Simulation summary

Task: estimate the PBE0-D3(BJ)/SMD//B3LYP-D4 with no outer waters and a literature proton hydration energy result for the dissociation of [Cd(HSO4)(H2O)5]⁺ into [Cd(SO4)(H2O)5] and H⁺ in aqueous solution (ligand, in any protonation state: sulfate) (remark: the same calculation in ωB97M-V/SMD missed its lab check; the method's mean absolute error on like measurements is 4.1 log units).
Answer: pK_a at 25 °C -0.3

Task: estimate the HSE result for a pair made of substitutional sulfur on the oxygen site and an oxygen monovacancy (SO–VO) in alpha-quartz SiO2 (charge -1, spin 1/2, about C1 symmetry, nucleus: O with 2 Si at 1.58 to 1.68 Å, 3.8 Å from the atom with the most spin) (remark: a lower, rearranged state exists).
Answer: p contribution to the site's PAW-sphere spin magnetisation 0.033 electrons

Task: estimate the harmonic transition-state theory on optB88-vdW//rev-vdW-DF2 result for the bond-scission step SiHN(C(CH3)(NCH3))(CH3)* -> SiN(C(CH3)(NCH3))(CH3)* + H* on Ni/Si-terminated NiSi(010) in the b < a < c axis setting (remark: the same calculation in rev-vdW-DF2 missed its lab check on barriers).
Answer: log10 kf(200 °C) in s⁻¹ 7.4, log10 kf(300 °C) in s⁻¹ 8.5, log10 kf(400 °C) in s⁻¹ 9.3 and log10 of the reverse reaction rate per site in s⁻¹ at unit coverages and 300 °C 6.1

Task: estimate the PBEsol ΔSCF on r2SCAN+rVV10 geometries result for an O atom (bonded to C) of intact adsorbed CO on bare Si0.5Ge0.5(100), with buckled dimers (p(2×2)) (coverage 0.82 per nm²) (remark: not checked against measurements; one random arrangement of the alloy; less sure, as electrons probably drifted into a level that the hole pulls down).
Answer: O 1s XPS chemical shift referenced to the O atom bonded to C in the free CO molecule -4.66 eV

Task: estimate the HSE result for the palladium interstitial (Pd_i) in ScAl7N8 (Cm, no. 8) (ordered alloy) (remark: a lower state may be missing; less sure for a partly filled d or f shell; a charge may not be stable; the carriers may be the host's own; the host's gap may be too narrow; this method missed its lab check).
Answer: charge-state transition level (+4/+3) referenced to the VBM 0.38 eV and charge-state transition level (+4/+3) under the CBM 4.97 eV

Q: What does r2SCAN on HSE06 geometries give for a pair made of gold at a substitutional site and bismuth at a substitutional site (AuSi–BiSi) in Si (charge +1, spin 3/2, about C3v symmetry, nucleus: Si with 4 Si at 2.35 to 2.36 Å, 5.69 Å from the atom with the most spin, mean of 3 alike) (remark: the ground state is unsure)?
A: The Voronoi spin population of the atom is 0.040 electrons.

Q: What does GGA-PBEsol give for diffusion of the interstitial B along the coincidence interface of C54 TiSi2(001) with Si-terminated 3C-SiC(111) (matched at 3:7 surface cells, rotated by 10.7°, SiC strained by 1.6% and 1%, with a the shortest axis and c the longest) (remark: the same calculation in r2SCAN missed its lab check; an idealized interface)?
A: The energy barrier to migration along [110] is 1.78 eV, the migration energy barrier for the in-plane direction perpendicular to [110] is 1.78 eV, the minimum migration barrier over directions, relative to the bulk value is 0.03 eV and the migration barrier in the easiest direction minus the bulk's, plus the segregation energy is -0.36 eV.

Task: estimate the LAK on r2SCAN geometries result for a Ga atom (with a share of the trapped electrons; neighbours O at 1.84, 1.88 and 1.91 Å; nearest metal In at 2.86 Å; 1.61 Å from the defect) at an O vacancy with one H 2.7 Å away (charge -1; as H on metal; the missing O was bonded to 3 In; the metals nearest to the vacant site are Ga at 1.6 Å, In at 2.1 Å, In at 2.1 Å, In at 2.2 Å and In at 3.9 Å) in non-crystalline In–Ga–Zn oxide with [In]:[Ga]:[Zn] = 10:1:1 (remark: such values missed their lab check; a learned potential made the glass; it may ionize in a larger cell; metals trap two of the electrons, and in HSE06 such forms are almost never as stable as charge +1; the sign means little, as η is near 1).
Answer: ⁷¹Ga C_Q -12.6 MHz and ηQ 0.94

Task: estimate the r2SCAN molecular dynamics result for one impact of a neutral 25 eV F atom on clean Cu(111) (at normal incidence, lateral offsets 0.71 Å and 1.90 Å from two Cu atoms at the top, surface at 0 K) (remark: one trajectory, not a mean).
Answer: maximum depth d_max of F below the topmost host atom (negative above it) -0.52 Å, distance of closest approach between the projectile and any Cu atom 1.17 Å and max. recoil KE of any Cu slab atom 10.11 eV

Q: What does r2SCAN+rVV10 give for the reaction Si-O + H2S → Si-SH + H-O of one molecule with one Si-O bond in methyl-terminated OSG (SiCOH) with Me/Si = 1.0 (Si22C22O33H66 cell) (at a typical Si–O–Si linkage of 149°, breaking bond 1.61 Å, target Si bonded to 3 O and 1 C, leaving O to 2 Si) (remark: this method missed its lab check on reaction energies; the glass is a bond-switching model)?
A: The reaction energy relative to the gas-phase molecule and the pristine glass (negative = exothermic) is 0.96 eV.

Q: What does optB88-vdW//rev-vdW-DF2 give for the reaction Rh(cod)(Cp)* → Rh(Cp)* + cod* on Rh(111) precovered with 7.6 CO per nm² (1.57 nm² cell, cod: 1,5-cyclooctadiene) (remark: the same calculation in rev-vdW-DF2 missed its lab check on clean surfaces' barriers; the barrier may be too high, as the path starts above the reactants' lowest state; any barrier to entering the layer is left out; DFT didn't follow the whole path)?
A: The TS energy vs. gas-phase reactant is -0.36 eV.

Q: What does r2SCAN on HSE06 geometries give for a Tc dopant on a Hf site in monoclinic HfO2 (charge -1, spin 1, about C1 symmetry, nucleus: O with 3 Hf at 2.12 to 2.23 Å and 1 Tc at 2.23 Å, 2.23 Å from the atom with the most spin)?
A: The ¹⁷O quadrupole coupling constant is -1.47 MHz and the Voronoi spin population of the atom is 0.028 electrons.

Q: What does RPBE//rev-vdW-DF2 give for adsorbed RuH2(PF3)4 on the aluminum-terminated (100) surface of RuAl already bearing 4.3 C2H5 per square nanometer (A = 1.61 nm²) (remark: the same calculation in rev-vdW-DF2 missed its lab check on clean surfaces; an adsorbed state may be short-lived; only a state on top of the layer, and a chemisorbed one may have been missed)?
A: The adsorption energy (negative values indicate binding) is 0.33 eV.

Q: What does RPBE give for interface diffusion of Cu along the Rh(111)‖3C-SiC(111) coincidence interface (Si-terminated 3C-SiC) (4:3 coincidence cell, rotation angle 30°, SiC strained by 0.7% and 0.7%) (remark: the same calculation in r2SCAN missed its lab check; an idealized interface; may depend on the cell's width)?
A: The activation energy in the easiest direction minus the bulk value is -0.40 eV and the lowest grain-boundary diffusion activation energy relative to bulk, including the segregation energy is -0.62 eV.

Task: estimate the harmonic transition-state theory on optB88-vdW//rev-vdW-DF2 result for the step OH* → H* + O* on the Si-terminated Mo3Si(110) surface with a Si precoverage of 17.7 nm⁻² (A = 1.35 nm²) (remark: the same calculation in rev-vdW-DF2 missed its lab check on clean surfaces' barriers; the surface itself rearranges; the layer rearranges into a lower form than its reference; the search may have missed a lower arrangement of the layer; the barrier may be too low, as DFT didn't follow the whole path).
Answer: log10 of the reverse reaction rate per site in s⁻¹ at unit coverages and 300 °C -0.9

Task: estimate the r2SCAN+rVV10 result for SiH2I2(ads) on clean Pt(111) (coverage 0.94 per nm², reacted: split into SiH (on Pt), H (on Pt) and 2 × I (on Pt), 1 Si-H and 2 I-Si bonds opened) (remark: this method missed its lab check).
Answer: reactive adsorption energy from the gas (negative if exothermic) -5.02 eV

Task: estimate the LAK on r2SCAN geometries result for a Zn atom (bonded to 4 O; 3.20 Å from the defect) at interstitial H (charge +1; as a hydroxyl; nearest metals Ga at 2.5 Å, In at 2.6 Å, In at 2.6 Å, In at 2.8 Å and Zn at 3.2 Å) in amorphous In-Ga-Zn oxide (In:Ga:Zn = 2:3:1) (remark: such values missed their lab check; a learned potential made the glass; includes a lasting rearrangement of the glass; the sign means little, as η is near 1).
Answer: C_Q (e²qQ/h) of ⁶⁷Zn 25.6 MHz

Task: estimate the LAK on r2SCAN geometries result for an O atom (bonded to 1 In, 1 Ga and 2 Zn; 3.44 Å from the defect) at interstitial H (charge +1; as a hydroxyl; nearest metals In at 2.6 Å, Zn at 2.7 Å, In at 2.8 Å, In at 2.8 Å and Ga at 2.9 Å) in non-crystalline In–Ga–Zn oxide with [In]:[Ga]:[Zn] = 5:1:6 (remark: such values missed their lab check; a learned potential made the glass).
Answer: ¹⁷O quadrupolar coupling constant C_Q -1.63 MHz

Task: estimate the r²SCAN result for a pair made of substitutional lithium on the gallium site and substitutional nitrogen on the oxygen site (LiGa–NO) in beta-Ga2O3 (C2/m, no. 12) (charge +2, at a 3-fold site of O and a 4-fold site of Ga, C1 symmetry, local vibrational mode: the highest of 3) (remark: its lab check passed, but had no case like this).
Answer: ω_harm 1119 cm-1, ω_harm (80-site cell, 1 k-point) 1115 cm-1 and harmonic wavenumber after ¹⁴N → ¹⁵N isotopic substitution at the defect N atom 1097 cm-1

Q: What does HSE06 ΔSCF give for a Hf atom (bonded to 5 O at 1.94 to 2.35 Å; 1.9 Å from the defect's centre; 1.3 Å into the monoclinic HfO2 from the interface) at an O vacancy (charge -1; spin moment 1 μB; 2.5 Å into the monoclinic HfO2 from the interface) in a stack of m-HfO2(001) on a-SiO2 (remark: atoms' shifts narrowly missed their lab check; one small model of the interface; the mean of any spin-split line; the frozen core made Hf's shifts 21% too large in test molecules)?
A: The Hf 4f BE shift vs. the same atom without the defect is -1.92 eV.

Task: estimate the r2SCAN+rVV10 on rev-vdW-DF2 geometries result for an ordered monolayer of the carboxylic acid C7HF5O2 (R-COOH → RCOO* + H*, R = pentafluorophenyl, H* on a surface anion) on bare AlN(10-10) surface (2-molecule cell, 3.24 molecules/nm²) (remark: not checked against measurements).
Answer: ΔE_rxn per molecule (vs uncoated surface + gas, negative if favourable) -5.31 eV

Q: What does r²SCAN give for an In atom (bonded to 6 O; 3.77 Å from the defect) at an O vacancy with one H 2.1 Å away (charge -1; as H on metal; the missing O was bonded to 3 Ga; the metals nearest to the vacant site are Ga at 1.7 Å, In at 1.7 Å, Ga at 2.7 Å, Ga at 3.3 Å and Ga at 3.4 Å) in amorphous indium-gallium oxide (1:1 In:Ga) (remark: not checked against measurements; a learned potential made the glass; metals trap two of the electrons, and in HSE06 such forms are almost never as stable as charge +1; includes a lasting rearrangement of the glass; without the cell's charged background, about 0.2 eV higher per unit of positive charge; with the core hole its sign may differ)?
A: The initial-state indium 1s core-electron binding energy minus its mean value in the film without defects is -0.32 eV and the defect-induced initial-state shift in the In 1s binding energy of the same atom is -0.05 eV.

Q: What does r²SCAN give for the rhodium interstitial (Rh_i) in Ta4N5 (I4/m, no. 87) (remark: not checked against measurements)?
A: The dissolution energy of Rh, referenced to bulk Rh is 3.02 eV.

Task: estimate the LAK on r2SCAN geometries result for an O atom (bonded to 3 In and 1 Zn at 1.92 to 2.47 Å) in amorphous indium-zinc oxide (2:1 In:Zn) (pristine structure from quench run 5) (remark: such values missed their lab check; a learned potential made the glass).
Answer: ¹⁷O quadrupolar coupling constant C_Q 1.06 MHz